Computed values

compound  system  theory  remark  electron-impact ionization rate coefficient (Maxwellian electrons, kT = 2 eV) [m³/s]  electron-impact ionization rate coefficient (Maxwellian electrons, kT = 3 eV) [m³/s]  electron-impact ionization rate coefficient (Maxwellian electrons, kT = 5 eV) [m³/s]  electron-impact ionization rate coefficient (Maxwellian electrons, kT = 10 eV) [m³/s]
gaseous PH2Me  name: methylphosphine  binary-encounter-Bethe (BEB) theory on Hartree-Fock orbitals with an ωB97M-V threshold  not checked against measurements  2.4e-16  1.8e-15  1.1e-14  5.5e-14
gaseous Re(OH)4  name: tetrahydroxorhenium  binary-encounter-Bethe (BEB) theory on Hartree-Fock orbitals with an ωB97M-V threshold  not checked against measurements; its ionization threshold is unsure; Hartree-Fock's electronic state may differ from DFT's  2e-16  1.6e-15  1.1e-14  6.5e-14
gaseous GeCp2  name: bis(cyclopentadienyl)germanium  binary-encounter-Bethe (BEB) theory on Hartree-Fock orbitals with an ωB97M-V threshold  not checked against measurements  1.5e-15  9e-15  4.6e-14  2e-13
gaseous HfCl(NH2)2  name: diamidochlorohafnium  binary-encounter-Bethe (BEB) theory on Hartree-Fock orbitals with an ωB97M-V threshold  not checked against measurements; Hartree-Fock's electronic state may differ from DFT's  9.2e-16  4.8e-15  2.3e-14  1e-13
gaseous LaCl3(OMe2)  name: trichloro(dimethyl ether)lanthanum  binary-encounter-Bethe (BEB) theory on Hartree-Fock orbitals with an ωB97M-V threshold  not checked against measurements; Hartree-Fock's electronic state may differ from DFT's  4.6e-16  4.2e-15  2.8e-14  1.5e-13
gaseous TeO2(OH)2  name: dihydroxodioxotellurium  binary-encounter-Bethe (BEB) theory on Hartree-Fock orbitals with an ωB97M-V threshold  not checked against measurements  5.6e-17  7e-16  6.5e-15  4.5e-14
gaseous Mo(CO)6  name: hexacarbonylmolybdenum  binary-encounter-Bethe (BEB) theory on Hartree-Fock orbitals with an ωB97M-V threshold  not checked against measurements; its ionization threshold is unsure; Hartree-Fock's electronic state may differ from DFT's  8.8e-16  5e-15  2.5e-14  1.2e-13
gaseous WO(OMe)2  name: dimethoxooxotungsten  binary-encounter-Bethe (BEB) theory on Hartree-Fock orbitals with an ωB97M-V threshold  not checked against measurements; Hartree-Fock's electronic state may differ from DFT's  6.6e-16  3.7e-15  1.9e-14  9.4e-14
gaseous GeMe2(OH)2  name: dihydroxydimethylgermane  binary-encounter-Bethe (BEB) theory on Hartree-Fock orbitals with an ωB97M-V threshold  not checked against measurements  1.4e-16  1.5e-15  1.2e-14  7.1e-14
gaseous MoEtCl4  name: tetrachloro(ethyl)molybdenum  binary-encounter-Bethe (BEB) theory on Hartree-Fock orbitals with an ωB97M-V threshold  not checked against measurements; Hartree-Fock's electronic state may differ from DFT's  4.3e-16  3.7e-15  2.6e-14  1.4e-13
gaseous Ti(NMe2)(OH)2  name: (dimethylamido)dihydroxotitanium  binary-encounter-Bethe (BEB) theory on Hartree-Fock orbitals with an ωB97M-V threshold  not checked against measurements; Hartree-Fock's electronic state may differ from DFT's  6.2e-16  3.6e-15  2e-14  9.9e-14
gaseous Mo(NtBu)2Cl  name: bis(tert-butylimido)chloromolybdenum  binary-encounter-Bethe (BEB) theory on Hartree-Fock orbitals with an ωB97M-V threshold  not checked against measurements; Hartree-Fock's electronic state may differ from DFT's  7.7e-16  5.8e-15  3.8e-14  2.1e-13
gaseous CCl3O  name: trichloromethoxy radical  binary-encounter-Bethe (BEB) theory on Hartree-Fock orbitals with an ωB97M-V threshold  not checked against measurements  1.2e-16  1.4e-15  1.1e-14  6.9e-14
gaseous SnH3(NMe2)  name: (dimethylamido)trihydridotin  binary-encounter-Bethe (BEB) theory on Hartree-Fock orbitals with an ωB97M-V threshold  not checked against measurements  4.9e-16  3.3e-15  1.9e-14  9.4e-14
gaseous SnCl2(NH2)2  name: diamidodichlorotin  binary-encounter-Bethe (BEB) theory on Hartree-Fock orbitals with an ωB97M-V threshold  not checked against measurements  2.3e-16  2.3e-15  1.7e-14  9.4e-14
gaseous Ru(Me-amd)(CO)2  name: dicarbonyl(N,N'-dimethylacetamidinato)ruthenium  binary-encounter-Bethe (BEB) theory on Hartree-Fock orbitals with an ωB97M-V threshold  not checked against measurements; Hartree-Fock's electronic state may differ from DFT's  8.6e-16  5.3e-15  3.1e-14  1.6e-13
gaseous Rh(hfac)(C2H4)  name: (ethylene)(hexafluoroacetylacetonato)rhodium  binary-encounter-Bethe (BEB) theory on Hartree-Fock orbitals with an ωB97M-V threshold  not checked against measurements; Hartree-Fock's electronic state may differ from DFT's  7e-16  4.5e-15  2.6e-14  1.4e-13
gaseous Mg(NCO)2  name: bis(isocyanato)magnesium  binary-encounter-Bethe (BEB) theory on Hartree-Fock orbitals with an ωB97M-V threshold  not checked against measurements  2.2e-16  1.9e-15  1.2e-14  6.7e-14
gaseous SrF  name: strontium monofluoride  binary-encounter-Bethe (BEB) theory on Hartree-Fock orbitals with an ωB97M-V threshold  not checked against measurements  4.1e-15  1.3e-14  3.5e-14  8.5e-14
gaseous POBr2  name: dibromooxophosphorus  binary-encounter-Bethe (BEB) theory on Hartree-Fock orbitals with an ωB97M-V threshold  not checked against measurements  2.1e-16  2e-15  1.4e-14  7.6e-14
gaseous Ge(OH)4  name: tetrahydroxygermane  binary-encounter-Bethe (BEB) theory on Hartree-Fock orbitals with an ωB97M-V threshold  not checked against measurements  6.7e-17  8.1e-16  7.3e-15  4.9e-14
gaseous GaMe(OMe)2  name: dimethoxo(methyl)gallium  binary-encounter-Bethe (BEB) theory on Hartree-Fock orbitals with an ωB97M-V threshold  not checked against measurements  2.1e-16  2e-15  1.5e-14  8.5e-14
gaseous HfH2Cl  name: chlorodihydridohafnium  binary-encounter-Bethe (BEB) theory on Hartree-Fock orbitals with an ωB97M-V threshold  not checked against measurements; Hartree-Fock's electronic state may differ from DFT's  4.1e-16  2.8e-15  1.6e-14  7.3e-14
gaseous Hnacnac  name: N,N'-dimethyl-2,4-pentanediimine (enamine)  binary-encounter-Bethe (BEB) theory on Hartree-Fock orbitals with an ωB97M-V threshold  not checked against measurements  1e-15  5.8e-15  3.1e-14  1.5e-13